{"compound": "Ga3 Mg2 Pd1", "space_group": "P6₃/mmc", "system": "(101̄0)-oriented surface, 9.0 Å thick layer", "method": "PET-OMat-S (machine-learned potential)", "surface energy [J/m2]": 0.54}
{"compound": "Ag5Al2", "space_group": "I4/mmm", "system": "(110) surface, 6.5 Å film", "method": "hybrid DFT (HSE06)", "remark": "doubtful: it includes the strain energy of another functional's geometry", "surface energy [J/m2]": 0.91}
{"compound": "ordered HgSe₀.₅Te₀.₅", "space_group": "I4̄2d", "system": "(110)-oriented surface, 9.0 Å thick layer", "method": "rSCAN", "remark": "doubtful: it includes the strain energy of another functional's geometry", "surface energy [J/m2]": 0.15}
{"compound": "Hf2 N4 V1 Zr1", "space_group": "R3m", "system": "(112̄0)-oriented surface, 4.7 Å thick layer", "method": "DFT (r2SCAN)", "surface energy [J/m2]": 2.75}
{"compound": "Ag1 Al1 Zr1", "space_group": "P6₃/mmc", "system": "(112̄0)-oriented surface, 4.5 Å thick layer", "method": "DFT (r2SCAN)", "surface energy [J/m2]": 1.46}
{"compound": "Ag1 Cl3 Mg1", "space_group": "R3̄", "system": "(112̄0)-oriented surface, 9.7 Å thick layer", "method": "DFT (r2SCAN)", "surface energy [J/m2]": 0.26}
{"compound": "Sc2RuCo", "space_group": "Fm-3m", "system": "(110) surface, 6.6 Å film", "method": "hybrid DFT (HSE06)", "remark": "doubtful: it includes the strain energy of another functional's geometry", "surface energy [J/m2]": 2.25}
{"compound": "ordered Mg₀.₂Hg₀.₄Zn₀.₄Te", "space_group": "I4̄m2", "system": "(100)-oriented surface, 8.9 Å thick layer", "method": "DFT-PBEsol", "surface energy [J/m2]": 0.25}
{"compound": "Ni4Si", "space_group": "I4/m", "system": "(110) surface, 15.3 Å film", "method": "HSEsol", "remark": "doubtful: it includes the strain energy of another functional's geometry", "surface energy [J/m2]": 2.64}
{"compound": "CrTiSiN", "space_group": "R3m", "system": "(11-20) surface, 8.7 Å film", "method": "r2SCAN+rVV10", "remark": "doubtful: it includes the strain energy of another functional's geometry", "surface energy [J/m2]": 1.95}
{"compound": "Bi1 In1 Rh1", "space_group": "F4̄3m", "system": "(110)-oriented surface, 20.5 Å thick layer", "method": "hybrid DFT (HSE06)", "remark": "doubtful: it includes the strain energy of another functional's geometry", "surface energy [J/m2]": 0.79}
{"compound": "ordered Cd₀.₂Hg₀.₈S", "space_group": "Cm", "system": "(010)-oriented surface, 6.2 Å thick layer", "method": "DFT (LDA)", "remark": "doubtful: it includes the strain energy of another functional's geometry", "surface energy [J/m2]": 0.48}
{"compound": "EuAuAs", "space_group": "P63/mmc", "system": "(11-20) surface, 6.6 Å film", "method": "DFT (r2SCAN)", "surface energy [J/m2]": 0.90}
{"compound": "Se3 Ta2", "space_group": "P2₁/m", "system": "(110)-oriented surface, 11.9 Å thick layer", "method": "DFT (r2SCAN)", "surface energy [J/m2]": 1.18}
{"compound": "Ba1 Bi2 Li4", "space_group": "R3̄m", "system": "(101̄1)-oriented surface, 12.4 Å thick layer", "method": "DFT-PBEsol", "surface energy [J/m2]": 0.45}
{"compound": "Mg1 S3 Zn2", "space_group": "I4̄m2", "system": "(100)-oriented surface, 5.8 Å thick layer", "method": "AM05", "remark": "doubtful: it includes the strain energy of another functional's geometry", "surface energy [J/m2]": 0.58}
{"compound": "BaRhPt2Ga4", "space_group": "R-3m", "system": "(10-10) surface, 3.7 Å film", "method": "DFT (r2SCAN)", "surface energy [J/m2]": 1.13}
{"compound": "PtPd2Cu", "space_group": "Cmcm", "system": "(001) surface, 7.6 Å film", "method": "r2SCAN+D3(BJ)", "surface energy [J/m2]": 2.28}
{"compound": "Ag2 Sr1 Te2", "space_group": "P3̄m1", "system": "(101̄1)-oriented surface, 3.5 Å thick layer", "method": "r2SCAN+SOC", "remark": "doubtful: it includes the strain energy of another functional's geometry", "surface energy [J/m2]": 0.30}
{"compound": "Pt1 Si2 Y3 Zn3", "space_group": "P6̄2m", "system": "(101̄0)-oriented surface, 17.6 Å thick layer", "method": "DFT (LDA)", "remark": "doubtful: it includes the strain energy of another functional's geometry", "surface energy [J/m2]": 1.60}
{"compound": "Ag1 Ga2 Sc2", "space_group": "C2/m", "system": "(010)-oriented surface, 4.2 Å thick layer", "method": "rMS-RPBEl", "remark": "doubtful: it includes the strain energy of another functional's geometry", "surface energy [J/m2]": 1.36}
{"compound": "Al1 Ta6 Ti8", "space_group": "R3̄", "system": "(101̄1)-oriented surface, 11.8 Å thick layer", "method": "hybrid DFT (HSE06)", "remark": "doubtful: it includes the strain energy of another functional's geometry", "surface energy [J/m2]": 2.39}
{"compound": "Ag5 Br2 F3", "space_group": "C2/m", "system": "(100)-oriented surface, 20.6 Å thick layer", "method": "DFT (r2SCAN)", "surface energy [J/m2]": 0.42}
{"compound": "Y2PdAuAl4", "space_group": "Amm2", "system": "(010) surface, 6.5 Å film", "method": "DFT-PBEsol", "surface energy [J/m2]": 1.61}
{"compound": "Pt3 Yb1", "space_group": "Pm3̄m", "system": "(111)-oriented surface, 7.0 Å thick layer", "method": "DFT (r2SCAN)", "surface energy [J/m2]": 1.54}
{"compound": "Ag1 Au4 Mn1", "space_group": "P4/mmm", "system": "(101)-oriented surface, 6.3 Å thick layer", "method": "DFT (r2SCAN)", "remark": "not the ground state", "surface energy [J/m2]": 1.25}
{"compound": "C1 Mg2", "space_group": "Fm3̄m", "system": "(111)-oriented surface, 18.8 Å thick layer", "method": "BEEF-vdW", "surface energy [J/m2]": 0.94}
{"compound": "Ag2 Ba1 Bi2", "space_group": "P4/nmm", "system": "(100)-oriented surface, 4.9 Å thick layer", "method": "r2SCAN+SOC", "remark": "doubtful: it includes the strain energy of another functional's geometry", "surface energy [J/m2]": 0.52}
{"compound": "TaW2Mo", "space_group": "Fm-3m", "system": "(110) surface, 6.7 Å film", "method": "r2SCAN+SOC", "surface energy [J/m2]": 3.37}
{"compound": "Ag1 Al1 La4 Zn2", "space_group": "R3̄m", "system": "(101̄0)-oriented surface, 6.1 Å thick layer", "method": "DFT-PBEsol", "surface energy [J/m2]": 0.99}
{"compound": "Ge1 Ir1 Zn2", "space_group": "P6₃/mmc", "system": "(0001)-oriented surface, 4.1 Å thick layer", "method": "DFT (r2SCAN)", "surface energy [J/m2]": 1.33}
{"compound": "Al3 Mn1 Si2 Y3", "space_group": "P6̄2m", "system": "(101̄0)-oriented surface, 5.9 Å thick layer", "method": "hybrid DFT (HSE06)", "remark": "not the ground state; doubtful: it includes the strain energy of another functional's geometry", "surface energy [J/m2]": 1.39}